Simulation summary

Crystal & Symmetry & System & Method & Direction-averaged surface stress (tensile positive) [N/m] \\
\hline
Ca$_3$Au$_3$In & Pnma, no. 62 & (100)-oriented surface, terminated by Au over In & r²SCAN & -0.5 \\
Sr$_3$Pd$_2$Ag$_2$Ge$_4$ & Immm, no. 71 & (100)-oriented surface, terminated by Sr$_3$Pd$_2$Ag$_2$Ge$_4$ over Sr$_3$Pd$_2$Ag$_2$Ge$_4$ & r²SCAN & 0.3 \\
SrMnO(BO$_3$) & Pnma, no. 62 & (100)-oriented surface, terminated by O over B & r2SCAN+U & -0.1 \\
Ca$_2$PdGe$_3$ & P6/mmm, no. 191 & (10$\bar{1}$0)-oriented surface, terminated by half a plane of Ca over PdGe & r²SCAN & -0.6 \\
rock-salt ScSb & Fm-3m & (100) surface, ending in ScSb over ScSb & r2SCAN+rVV10 & 1.4 \\
Sr$_2$Bi$_3$ & Pnna, no. 52 & (010)-oriented surface, terminated by half a plane of SrBi over Bi & r2SCAN+rVV10 & 0.5 \\
TaRhGe & Pnma, no. 62 & (210)-oriented surface, terminated by Ge over Ta & r²SCAN & 2.5 \\
Sr4ZnIn3 & P4/mmm & (110) surface, ending in Sr4ZnIn3 over Sr4ZnIn3 & r²SCAN & 0.3 \\
HoHg & Pm$\bar{3}$m, no. 221 & (100)-oriented surface, terminated by half a plane of Hg over Ho & r²SCAN & 0.8 \\
Y3Ag2Au & P4/mmm & (100) surface, ending in half a plane of Y over Ag2Au & r²SCAN & 0.6 \\
gadolinium trihydride (GdH$_3$) & P6$_3$/mmc, no. 194 & (10$\bar{1}$0)-oriented surface, terminated by half a plane of H over GdH$_2$ & r²SCAN & 1.3 \\
antifluorite Li2Se & Fm-3m & (331) surface, ending in Li over Se & r²SCAN & 0.1 \\
CuS2 & Pnnm & (101) surface, ending in S over Cu & r²SCAN & 2.2 \\
barium iridate (BaIrO$_3$) & C2/c, no. 15 & (010)-oriented surface, terminated by half a plane of Ba$_2$Ir$_2$ over O & r²SCAN & 0.1 \\
8H-SiC & P63mc & (10-10) surface, ending in SiC (out of Si3C3) over Si2C2 (out of Si3C3) and Si2C2 & r²SCAN & -1.1 \\
Ba$_6$PtRu$_2$O$_{12}$Cl$_2$ & P$\bar{3}$m1, no. 164 & (0001)-oriented surface, terminated by Cl over Ba & r²SCAN & 0.4 \\